First-principles data

Crystal, Symmetry, Functional, Volume [Å³/atom]
Pb3SSe5Sn3, P3m1, PET-OMat-S (machine-learned potential), 28.4